BaPd2InGe(100) in #129, film 6.7 angstroms in thickness / HSEsol (remark: doubtful: it includes the strain energy of another functional's geometry) / surface energy 0.8 J/m2
TaRhCu2 in #119, neutral Cu vacancy (V(Cu)) (site 2 of 2), cell size N_atoms = 36 / HSE12s / density of states within about 0.4 eV of the Fermi level 0.381 states/eV per atom
P2S3 in Pmn21, sheet, 2 layers / HSE12s / electron affinity 3.3 eV
Cu4Cd2TiSnSe4Te4 in #38 / OFR2 (remark: doubtful: it includes the strain energy of another functional's geometry) / energy of mixing from Cu2CdSnSe2Te2 and Cu2CdTiSe2Te2 in the Fmm2 structure 2.327 meV/atom
Sc3RhIn3Sn2 in P-62m, (10-10) surface, 12.7 Å film / rev-vdW-DF2 / work function 3.9 eV
Y2ScAu2 in #127 / PET-OMAD-S (machine-learned potential) / energy of formation -0.7 eV/atom
LaYAu8Ag4 in P4/mmm / r2SCAN-L / density of states within about 0.4 eV of the Fermi level 0.458 states/eV per atom
Zr4PtGa3 in #123 / r2SCAN+D3(BJ)+SOC / density of states within about 0.4 eV of the Fermi level 0.634 states/eV per atom
Pt4Ni(110) in #87, film 12.9 angstroms in thickness / GGA-PBEsol / work function 5.4 eV
Ta2WMo6, film with its surfaces parallel to the (100) planes, ca. 12 Å thick, in the ordered crystal's own setting, outermost Mo sites occupied by Co / r²SCAN / calculated band gap 0.0 eV
NiZn13 in C2/m / r²SCAN / density of states within about 0.4 eV of the Fermi level 0.216 states/eV per atom
L12 MnPd3 in #221, neutral Pd-on-Mn antisite (Pd(Mn)), cell size N_atoms = 32 / MVS (remark: doubtful) / spin polarisation near the Fermi level -27.39 % / net spin moment of the cell 37.03 μB
Pb5SSe3Te in I4mm, (100) surface, 8.7 Å film / HISS (remark: doubtful: it includes the strain energy of another functional's geometry) / surface energy 0.2 J/m2
Zn4SeTeS2 in #8 / r²SCAN / transverse speed of sound in a polycrystal 2.492 km/s / elastic Debye temperature 294.4 K
CaAuIn(100) in #62, film 7.3 angstroms in thickness / WC / work function 2.1 eV
HfTi3C2N2 in Pmmm, O substituting for N (next to 2 Hf and 4 Ti), 25% O / WC / density of states within about 0.4 eV of the Fermi level 0.291 states/eV per atom
NbSe2 in #194, Re substitutional on Nb (Re(Nb)) (site 1 of 2), 1 of 12 replaced / HSE06+D3(BJ) (remark: doubtful: a reported test of magnetic order or of stability may not show what is said of it) / density of states within about 0.4 eV of the Fermi level 0.446 states/eV per atom
CdHgZn3Te5(010) in #8, film 8.8 angstroms in thickness / HSE06 / ionization energy 5.7 eV
AgCrTiS4 in #3, neutral Cr-on-Ti antisite (Cr(Ti)) (site 1 of 2), cell size N_atoms = 28 / GAM / calculated widest gap near the Fermi level 0.314 eV / calculated gap between filled and empty levels 0.000 eV
VOF2 in #44, atomically thin sheet, 2 ML / BEEF-vdW / net moment 0.2 μB/atom
ordered InSe0.75S0.25, Ga substitutional on In (Ga(In)) (site 1 of 4) in a sheet, 12.5% Ga-doped / HSE06 / electron affinity 4.2 eV
FeRu2Sn3 in Imma / HSE06 / calculated band gap 0.0 eV
Fe2Al in #164 / r²SCAN / net moment 1.6 μB/atom
FrGaP in Immm, neutral Fr vacancy, 30-atom cell, from the pure elements / BEEF-vdW (remark: doubtful: it includes the strain energy of another functional's geometry) / defect formation energy 1.2 eV